Task: estimate the r2SCAN ΔSCF on r2SCAN+rVV10 geometries result for a surface Zr atom (bonded to 6 O, and to O of the adsorbate; 1.7 Å below the adsorbate-free surface's top heavy atom; one of 2 alike) beside the adsorbed product of the step OH* + CF3COOH → O2CCF3* + H2O on hydroxylated monoclinic ZrO2(-111), with 4.5 bridging OH per nm² (coverage 0.75 per nm²) (remark: its lab check passed, but had no case like this; its calibration, in a metal, may not carry over; the product may have lower forms; less sure for a transition metal in a compound).
Answer: Zr 3d5/2 core-level binding energy (CLBE, from the surface's pre-adsorption vacuum level, aligned to one measured peak) 186.24 eV